Computed values

We ran MACE-MPA-0 (machine-learned potential) on rhombohedral La₄Zr₃O₁₂ (R-3, No. 148) (remark: without LO-TO splitting) and found that its maximum zone-center phonon frequency (no LO-TO splitting) is 696 1/cm.

We ran PBE+D3(BJ) on trigonal Mo₃ReS₅Se₃ (P3m1, No. 156) (-0.8% biaxial strain in the (0001) plane) and found that its a is 3.186 Å, its lattice parameter c is 24.45 Å, its mass density is 6.733 g/cm³, its ⟨dNN⟩ is 2.427 Å, its distance from sulfur to the closest atom in its first coordination shell is 2.389 Å and its distance from S to its farthest first-shell neighbor is 2.398 Å.